Task: estimate the HSE06 hybrid DFT result for BaSnSi5N8 [Cm].
Answer: net spin moment 0.00 μB per atom

Q: What does r2SCAN meta-GGA give for Ga3Al2O6(AsO4) [R-3]?
A: The net spin moment is 0.00 μB per atom.

Task: estimate the r2SCAN meta-GGA result for B6P [R-3m].
Answer: net spin moment 0.00 μB per atom

Q: What does r2SCAN meta-GGA give for Mg2NiF6 [P42/mnm]?
A: The net spin moment is 0.00 μB per atom.

Q: What does r2SCAN meta-GGA give for scandium carbide (Sc2C3) [I4/mmm]?
A: The net spin moment is 0.00 μB per atom.

Task: estimate the r²SCAN+rVV10 result for magnesium gold telluride (MgAuTe2) [P-3m1].
Answer: net spin moment 0.00 μB per atom

Q: What does DFT-LDA give for yttrium palladium nitride (Y2PdN) [Cmcm]?
A: The net spin moment is 0.00 μB per atom.

Q: What does GGA-PBEsol give for Zr4ON3 [Pm-3m]?
A: The net spin moment is 0.00 μB per atom.

Q: What does r2SCAN meta-GGA give for Na5Nd4Au(BO3)6 [Cm] (remark: 4f moments left out)?
A: The net spin moment is 0.00 μB per atom.

Q: What does r2SCAN meta-GGA give for ZrTa3N6 [P21/m]?
A: The net spin moment is 0.00 μB per atom.

Q: What does r²SCAN+rVV10 give for lithium bismuth sulfide (LiBiS2) [I41/amd]?
A: The net spin moment is 0.00 μB per atom.

Task: estimate the r2SCAN meta-GGA result for cobalt copper boride (Co15CuB16) [Pm].
Answer: net spin moment 0.00 μB per atom